compound	space group	system	theory	remark	result
InVO3	R32	F substituting for O (2-fold site), 4.17% F	PW91	-	electronic density of states near the Fermi level (within about 0.4 eV) 0.439 states/eV per atom; spin polarization near the Fermi level 96.94 %; net magnetic moment of the simulation cell (spin only) 16.93 μ_B; highest spin magnetic moment among all atomic sites 2.008 μ_B
AgNO2	Imm2	S substituting for N, 1 in 8	vdW-DF-cx	doubtful: it includes the strain energy of another functional's geometry	substitution energy -1.53 eV
HfZrSSe3	Pm	-	PBE+D3(BJ)	-	bulk modulus B 37 GPa
Ga4Al2P5As	Pmm2	neutral Ga(P) (site 2 of 5), pure-element reservoirs, 48-atom supercell	MACE-MPA-0+D3(BJ) (machine-learned potential)	-	formation energy 1.57 eV